{"compound": "monoclinic ZrO2", "space_group": "P21/c", "system": "vacancy of O, charge +1, spin 1/2, on the O site with 3 Zr at a mean 2.09 Å, about C1 symmetry, nucleus: Zr with 6 O at 2.04 to 2.26 Å, with the most spin", "method": "PBEsol on HSE06 geometries", "remark": "hardly checked against measurements for such a metal; much of the isotropic part may be the PAW potential's error; the isotropic part is numerically unsure by about 3 MHz; the orbital term is left out, and may be large; the isotropic part lacks core polarization", "⁹¹Zr isotropic hyperfine coupling constant [MHz]": -76.4}
{"compound": "HfZrO4", "space_group": "Pc, #7", "system": "point defect F_O, polar orthorhombic phase, Hf and Zr in alternate (001) planes, charge 0, spin 1/2, on the O site with 1 Hf and 2 Zr at a mean 2.11 Å, about C1 symmetry, nucleus: Zr with 7 O at 2.07 to 2.22 Å, 3.33 Å from the atom with the most spin", "method": "HSE06", "remark": "hardly checked against measurements for such a metal; much of the isotropic part may be the PAW potential's error; the isotropic part is numerically unsure by about 3 MHz; the orbital term is left out, and may be large; the isotropic part lacks core polarization", "⁹¹Zr isotropic hyperfine coupling constant [MHz]": 19.0}